Simulation summary

Formula	Space group	Case	Functional	Remark	Result	experimental value
iron(III) sulfide	#167	uniaxial strain ε = +1.5% along [0001]	DFT-PBE	doubtful	N(E) within ~0.2 eV of EF 0.563 states/eV per atom	-
AgScOSe	#25	at 2 gigapascals	PBE+D3(BJ)	-	N(E) within ~0.2 eV of EF 0.274 states/eV per atom	-
LiAu3	I4/mmm	+2.25% biaxial strain in the (001) plane	revTPSS	-	N(E) within ~0.2 eV of EF 0.271 states/eV per atom; average vF 10.18 10⁵ m/s	-
CsCl-type InRh	-	-	SCAN	-	N(E) within ~0.2 eV of EF 0.527 states/eV per atom; average vF 4.171 10⁵ m/s	-
ZrTi₃Si₄	#25	-	SCAN	-	N(E) within ~0.2 eV of EF 0.428 states/eV per atom	-
HfTi₃Si₄	#6	under biaxial strain of -1.5% in the (001) plane	TPSS	-	N(E) within ~0.2 eV of EF 0.301 states/eV per atom	-
AlIn₂GaN₂As₂	#3	-	DFT-PBE	-	N(E) within ~0.2 eV of EF 0.153 states/eV per atom	-
Cu3Si	P-6m2	-	RPBE	-	N(E) within ~0.2 eV of EF 0.311 states/eV per atom	-
alpha-manganese arsenide	-	-	DFT-r2SCAN	-	N(E) within ~0.2 eV of EF 0.450 states/eV per atom; average vF 5.452 10⁵ m/s; spin polarization ratio near the Fermi energy 9.29 %; highest spin magnetic moment among all atomic sites 3.467 μB	ordered moment = 3.4 μB (NiAs type, for Mn)
CrTaS₂Se₂	#156	under biaxial strain of -1.5% in the (0001) plane	DFT (LDA)	-	N(E) within ~0.2 eV of EF 0.490 states/eV per atom	-
Al₂CoCu	#123	lattice parameters set to Ti₂CoCu values	DFT-PBE	-	N(E) within ~0.2 eV of EF 0.347 states/eV per atom; average vF 6.094 10⁵ m/s; spin polarization ratio near the Fermi energy 2.92 %; highest spin magnetic moment among all atomic sites 0.578 μB	-
copper aluminum oxide	#122	-	vdW-DF-cx	doubtful	N(E) within ~0.2 eV of EF 0.073 states/eV per atom	-
Li₂InSn	#194	at 2 gigapascals	DFT (LDA)	-	N(E) within ~0.2 eV of EF 0.516 states/eV per atom	-
HfZrSe₄	#166	at 6 gigapascals	DFT-PBEsol	-	N(E) within ~0.2 eV of EF 0.367 states/eV per atom	-
TaNbCN	#156	uniaxial strain ε = -2.4% along [0001]	RPBE	-	N(E) within ~0.2 eV of EF 0.492 states/eV per atom; average vF 3.861 10⁵ m/s	-
α-tungsten monoboride	#141	ε = -3% along [110], all other strain components zero	DFT-r2SCAN	doubtful: the average over energy may be far from the value at the Fermi level itself, and can even change the other way	N(E) within ~0.2 eV of EF 0.276 states/eV per atom	-